Q: What does r2SCAN with HSE06 band edges give for Mn incorporated on the Zr sublattice in ordered Hf0.5Zr0.5O2 in #2 (ordered alloy) (remark: less sure for a partly filled d or f shell; the host's gap may be too narrow; this method missed its lab check)?
A: The transition level above valence band (+1/0) is 0.63 eV, the transition level below conduction band (+1/0) is 4.75 eV, the transition level above valence band (0/-1) is 2.36 eV, the transition level below conduction band (0/-1) is 3.02 eV, the transition level above valence band (-1/-2) is 3.01 eV and the transition level below conduction band (-1/-2) is 2.37 eV.

Task: estimate the HISS result for a defect pair of In incorporated on the Hf sublattice and Lu incorporated on the Hf sublattice in m-HfO2 (spin state with total moment 1 μB for defect charge -1 and 0 μB for defect charge -2, metastable form of the defect at charge -2) (remark: one charge is never the lowest (negative U); the pair isn't bound at some charges; this method missed its lab check).
Answer: transition level above valence band (-1/-2) 1.56 eV and transition level below conduction band (-1/-2) 5.02 eV

Q: What does DD-r2SCAN give for an interstitial Fe atom in α-Al2O3 in #167 (M_tot = 1 μ_B at q = -1, M_tot = 2 μ_B at q = -2) (remark: one charge is never the lowest (negative U); the spin is unsure)?
A: The transition level above valence band (-1/-2) is 8.12 eV and the transition level below conduction band (-1/-2) is 2.03 eV.